{"formula": "Cs9InO4", "sg": "I4/mcm, no. 140", "xc": "r2SCAN+rVV10", "quadrupole coupling size (O) [MHz]": 3.64, "highest NQR line (O) [MHz]": 1.09}
{"formula": "SrCu2Se2", "sg": "P-3m1", "xc": "r2SCAN meta-GGA", "quadrupole coupling size (Cu) [MHz]": 5.62, "highest NQR line (Cu) [MHz]": 2.81, "field gradient Vzz (Se) [×10²¹ V/m²]": -2.29, "field gradient's asymmetry (Se)": 0.00}
{"formula": "La2Ag2GeSi", "sg": "P-6m2, no. 187", "xc": "r2SCAN meta-GGA", "quadrupole coupling size (Ge) [MHz]": 17.8, "highest NQR line (Ge) [MHz]": 2.96, "field gradient Vzz (Si) [×10²¹ V/m²]": -1.68, "field gradient's asymmetry (Si)": 0.00}
{"formula": "LaAcNi2Sb2", "sg": "P-3m1, no. 164", "xc": "r2SCAN meta-GGA", "quadrupole coupling size (Sb) [MHz]": 61.0, "highest NQR line (Sb) [MHz]": 18.3}
{"formula": "Ni5InGa2", "sg": "I4/mmm, no. 139", "xc": "r2SCAN meta-GGA", "quadrupole coupling size (Ga) [MHz]": 9.73, "highest NQR line (Ga) [MHz]": 4.86}
{"formula": "TlAs4O6Br", "sg": "P6/mmm", "xc": "r2SCAN+rVV10", "quadrupole coupling size (Br) [MHz]": 8.00, "highest NQR line (Br) [MHz]": 4.00}
{"formula": "Mn3RuN", "sg": "Pmmm, no. 47", "xc": "r2SCAN meta-GGA", "quadrupole coupling size (N) [MHz]": 0.140, "highest NQR line (N) [MHz]": 0.115}
{"formula": "InGa2", "sg": "Imma", "xc": "r2SCAN meta-GGA", "quadrupole coupling size (Ga) [MHz]": 18.5, "highest NQR line (Ga) [MHz]": 10.1}
{"formula": "Y8Ga3Se4S", "sg": "R-3m, no. 166", "xc": "r2SCAN meta-GGA", "quadrupole coupling size (S) [MHz]": 4.27, "highest NQR line (S) [MHz]": 2.13}
{"formula": "RbYbGaTe3", "sg": "Cmcm", "xc": "r2SCAN+rVV10", "quadrupole coupling size (Ga) [MHz]": 20.0, "highest NQR line (Ga) [MHz]": 11.4}
{"formula": "Ba2(OH)2ICl", "sg": "P3m1, no. 156", "xc": "r2SCAN meta-GGA", "quadrupole coupling size (Cl) [MHz]": 1.44, "highest NQR line (Cl) [MHz]": 0.720}
{"formula": "La2CoNi3", "sg": "R-3m, no. 166", "xc": "r2SCAN meta-GGA", "quadrupole coupling size (Ni) [MHz]": 14.2, "highest NQR line (Ni) [MHz]": 7.15, "field gradient Vzz (Co) [×10²¹ V/m²]": 2.20, "field gradient's asymmetry (Co)": 0.43, "quadrupole coupling size (Co) [MHz]": 22.4, "highest NQR line (Co) [MHz]": 4.70}
{"formula": "Cs3Sm3ZrS8", "sg": "R-3m, no. 166", "xc": "r2SCAN+rVV10", "quadrupole coupling size (Zr) [MHz]": 4.74, "highest NQR line (Zr) [MHz]": 1.42}
{"formula": "Sr2CaPd4In3", "sg": "P-4m2, no. 115", "xc": "r2SCAN meta-GGA", "quadrupole coupling size (Ca) [MHz]": 2.96, "highest NQR line (Ca) [MHz]": 0.635}
{"formula": "Au2InBi2", "sg": "P6_3/mmc, no. 194", "xc": "r2SCAN+rVV10", "quadrupole coupling size (Bi) [MHz]": 109, "highest NQR line (Bi) [MHz]": 18.2}
{"formula": "LiSc2TaO6", "sg": "R3, no. 146", "xc": "r2SCAN meta-GGA", "quadrupole coupling size (Ta) [MHz]": 1016, "highest NQR line (Ta) [MHz]": 218}
{"formula": "DyRuAsO", "sg": "P4/nmm, no. 129", "xc": "r2SCAN meta-GGA", "quadrupole coupling size (As) [MHz]": 49.0, "highest NQR line (As) [MHz]": 24.5, "field gradient Vzz (O) [×10²¹ V/m²]": -0.08, "field gradient's asymmetry (O)": 0.00, "quadrupole coupling size (O) [MHz]": 0.052, "highest NQR line (O) [MHz]": 0.016}
{"formula": "C20H20N2NiO10", "sg": "P-1, no. 2", "xc": "r2SCAN+rVV10", "quadrupole coupling size (Ni) [MHz]": 13.0, "highest NQR line (Ni) [MHz]": 6.53}
{"formula": "CoZnGa4", "sg": "Ibam, no. 72", "xc": "r2SCAN meta-GGA", "quadrupole coupling size (Zn) [MHz]": 26.1, "highest NQR line (Zn) [MHz]": 7.76}
{"formula": "Ti2V2O7", "sg": "C2/m, no. 12", "xc": "r2SCAN+U", "quadrupole coupling size (V) [MHz]": 4.69, "highest NQR line (V) [MHz]": 0.963}
{"formula": "Cs2BeCrS4", "sg": "Fddd, no. 70", "xc": "r2SCAN+rVV10", "quadrupole coupling size (Be) [MHz]": 0.058, "highest NQR line (Be) [MHz]": 0.030, "field gradient Vzz (Cr) [×10²¹ V/m²]": -1.98, "field gradient's asymmetry (Cr)": 0.01, "quadrupole coupling size (Cr) [MHz]": 7.17, "highest NQR line (Cr) [MHz]": 3.58}
{"formula": "alpha-NaCoPO4", "xc": "r2SCAN+U", "quadrupole coupling size (Co) [MHz]": 83.8, "highest NQR line (Co) [MHz]": 16.6, "field gradient Vzz (P) [×10²¹ V/m²]": -0.79, "field gradient's asymmetry (P)": 0.56}
{"formula": "RbClO2", "sg": "Cmcm, no. 63", "xc": "r2SCAN meta-GGA", "quadrupole coupling size (Cl) [MHz]": 97.8, "highest NQR line (Cl) [MHz]": 50.8, "field gradient Vzz (O) [×10²¹ V/m²]": 24.6, "field gradient's asymmetry (O)": 0.39, "quadrupole coupling size (O) [MHz]": 15.2, "highest NQR line (O) [MHz]": 4.44}
{"formula": "Bi2O2Se", "sg": "C2/c, no. 15", "xc": "r2SCAN+rVV10", "quadrupole coupling size (O) [MHz]": 3.60, "highest NQR line (O) [MHz]": 1.06, "field gradient Vzz (Se) [×10²¹ V/m²]": -8.06, "field gradient's asymmetry (Se)": 0.25}
{"formula": "BaScO(AsO4)", "sg": "C2/c, no. 15", "xc": "r2SCAN meta-GGA", "quadrupole coupling size (Sc) [MHz]": 71.6, "highest NQR line (Sc) [MHz]": 15.2, "field gradient Vzz (As) [×10²¹ V/m²]": 1.78, "field gradient's asymmetry (As)": 0.27, "quadrupole coupling size (As) [MHz]": 13.4, "highest NQR line (As) [MHz]": 6.79}
{"formula": "ScCm2NbO7", "sg": "Imma, no. 74", "xc": "r2SCAN meta-GGA", "quadrupole coupling size (Nb) [MHz]": 92.9, "highest NQR line (Nb) [MHz]": 15.4}
{"formula": "α-BiAsO4", "xc": "r2SCAN meta-GGA", "quadrupole coupling size (As) [MHz]": 46.7, "highest NQR line (As) [MHz]": 26.9}
{"formula": "La3Ir2CuIn3", "sg": "P-62m", "xc": "r2SCAN meta-GGA", "quadrupole coupling size (Cu) [MHz]": 3.71, "highest NQR line (Cu) [MHz]": 1.86, "field gradient Vzz (In) [×10²¹ V/m²]": 1.93, "field gradient's asymmetry (In)": 0.29, "quadrupole coupling size (In) [MHz]": 36.0, "highest NQR line (In) [MHz]": 5.96}
{"formula": "ScHf6Zr", "sg": "Amm2, no. 38", "xc": "r2SCAN meta-GGA", "quadrupole coupling size (Zr) [MHz]": 28.8, "highest NQR line (Zr) [MHz]": 8.58}
{"formula": "BiInNbO6", "sg": "P4_2nm, no. 102", "xc": "r2SCAN meta-GGA", "quadrupole coupling size (In) [MHz]": 132, "highest NQR line (In) [MHz]": 21.9, "field gradient Vzz (Nb) [×10²¹ V/m²]": -5.97, "field gradient's asymmetry (Nb)": 0.95, "quadrupole coupling size (Nb) [MHz]": 46.2, "highest NQR line (Nb) [MHz]": 7.10}
{"formula": "CoO2", "sg": "Pbcn, no. 60", "xc": "r2SCAN+U", "quadrupole coupling size (O) [MHz]": 1.81, "highest NQR line (O) [MHz]": 0.500}
{"formula": "La3CoIn3Si2", "sg": "P-62m, no. 189", "xc": "r2SCAN meta-GGA", "quadrupole coupling size (Co) [MHz]": 65.9, "highest NQR line (Co) [MHz]": 14.1, "field gradient Vzz (In) [×10²¹ V/m²]": -11.9, "field gradient's asymmetry (In)": 0.01, "quadrupole coupling size (In) [MHz]": 223, "highest NQR line (In) [MHz]": 37.1}